crystal  symmetry  method  remark  enthalpy of mixing ΔH_mix from the P4/mmm end members RuIn2 and RuPb2 [meV per atom]
Ru2InPb3  Fmmm  GAM  doubtful: the cell and its end members may not have kept one structure  15.87
Ru2In3Pb  Fmmm  GAM  doubtful: the cell and its end members may not have kept one structure  23.45